First-principles data

crystal	space group	system	experimental value	functional	remark	result
RhPtCu2Al2	Fmm2	-	-	HSE	-	volume 14.4 Å³ per atom
tetragonal Ti₅Nb₄Ir	P4/mmm	-	-	PET-OMAD-S (machine-learned potential)	-	elastic constant C11 149.4 GPa; elastic constant C12 158.2 GPa; elastic constant C13 107.0 GPa; elastic constant C33 161.1 GPa; elastic constant C44 18.45 GPa
Hg4SrAs2	R-3m	-	-	r²SCAN	-	lattice constant a 5.027 Å; lattice constant c 24.51 Å; density 9.657 g/cm³; mean distance to the nearest neighbour 2.929 Å; shortest distance from As to its first shell of neighbours 2.832 Å; longest distance from As to its first shell of neighbours 3.606 Å
monoclinic KCaSbBr₂Cl₄	C2	-	-	PET-OMat-S (machine-learned potential)	without LO-TO splitting	highest zone-center phonon frequency 235 cm⁻¹
CdTeMoO6	P21212	-	CdTeMoO6 (tetragonal, P-421m): band gap 3.59 eV	HSE	-	computed smallest direct gap 4.410 eV
chalcopyrite-type CuPN₂	-	(100) in-plane biaxial strain of +1.6%	-	PET-OMat-S (machine-learned potential)	-	volume 9.9 Å³ per atom
tetragonal TaVSi₂As₂	P4mm	-	-	PBEsol+DMFT	-	computed band gap 0.00 eV
trigonal La₂N₃	P3̄m1	-	-	GGA-PBEsol	without LO-TO splitting	highest zone-center phonon frequency 377 cm⁻¹
monoclinic MgCdAgInS₄	Cm	strained +3.6% in shear between [001] and [010]	-	r²SCAN	-	median energy of the optical transitions 6.114 eV; energy relative to the unstrained cell 1.588 meV/atom; shear stress 0.582 GPa
orthorhombic Pd₆AuAl₂	Fmmm	-	-	r²SCAN	-	formation energy -0.56 eV per atom
CdB2O4	I4/m	-2.4% uniaxial strain along [001]	-	LDA	-	computed band gap 2.77 eV
orthorhombic Sc₄S₃	Cmmm	-	-	OFR2	-	computed band gap 0.00 eV
triclinic ordered Ba₀.₅Sr₀.₅HBr₂	P1	67% unlike-species pairs, P1 ordering	-	LDA	doubtful: it includes the strain energy of another functional's geometry	formation energy -2.00 eV per atom
monoclinic Zr₃SSe₅	Cm	-	-	r2SCAN+rVV10	-	volume 25.3 Å³ per atom
Pd6SbTe2	I4mm	-1% biaxial strain in the (001) plane	-	MS-PBEl	-	density of states within about 0.2 eV of the Fermi level 0.565 states/eV per atom
tetragonal TaV₂Nb₂Si₁₀	I4/mmm	-	-	r²SCAN	-	density 6.012 g/cm³; mean distance to the nearest neighbour 2.572 Å; lattice constant a 3.211 Å; lattice constant c 40.15 Å; mean distance from the Nb site to its 10 nearest neighbours 2.690 Å
MnSnSb2O8	Cmmm	-	-	r2SCAN+rVV10	not the ground state	formation energy -1.78 eV per atom
trigonal SiSe₂	P3̄m1	-	SiSe2 (phase not stated): formation enthalpy -177.6 kJ/mol (single crystal, 298.15 K, fluorine combustion calorimetry)	LDA	-	formation energy -0.37 eV per atom
tetragonal CoPd₃	I4/mmm	-	-	r²SCAN	-	volume 14.2 Å³ per atom
Cs2NaZnF6	Fm-3m	+1% biaxial strain in the (111) plane, other dimensions held	-	HSE03+SOC	doubtful: the average over energy may be far from the value at the Fermi level itself, and can even change the other way	density of states within about 0.2 eV of the Fermi level 0.879 states/eV per atom
tetragonal SrTiO₃	I4/m	-	-	GGA-PBEsol	-	hole mass (harmonic mean over directions) 2.224 m_e
monoclinic Co₃Ga₂SnGe	C2/c	spin polarization neglected	-	HSE12s	-	density of states within about 0.4 eV of the Fermi level 0.303 states/eV per atom
Sn3Si4C3	R3m	-	-	PET-OMat-S (machine-learned potential)	-	volume 18.1 Å³ per atom
AuIn2Bi	R3m	-	-	SevenNet-0 (machine-learned potential)	-	bulk modulus 42 GPa
rhombohedral ordered PtS₀.₅Se₀.₅Te	R3m	-	-	LDA	-	density of states within about 0.2 eV of the Fermi level 0.728 states/eV per atom
monoclinic ordered Cd₀.₂₅Hg₀.₂₅Zn₀.₅S	Pm	-	-	LMBJ	-	mean electron effective mass 0.26 electron masses
rhombohedral AuSn₄Sb	R3̄m	-	-	HLE17	-	density of states within about 0.2 eV of the Fermi level 0.434 states/eV per atom
cubic CsNiF₃	Pm3̄m	-	-	MACE-MPA-0 (machine-learned potential)	not the ground state	bulk modulus 52 GPa
orthorhombic Li₂HgGeS₂Se₂	Fmm2	(001) in-plane biaxial strain of -2%	-	HSE	-	computed smallest direct gap 2.265 eV; energy relative to the unstrained cell 3.837 meV/atom; mean in-plane stress, positive in tension -1.374 GPa
tetragonal Cu₂CdSnTe₄	I4̄2m	(110) in-plane biaxial strain of +2.4%	-	MACE-MPA-0 (machine-learned potential)	-	volume 32.1 Å³ per atom
HBr phase III	Cmc2₁	(001) in-plane biaxial strain of +2.4%	-	HSE06@PBE	-	computed smallest direct gap 5.940 eV
orthorhombic Mg₂Ga	Pnma	-	-	mBEEF	doubtful: it includes the strain energy of another functional's geometry	energy relative to the P-62c structure 1.55 meV/atom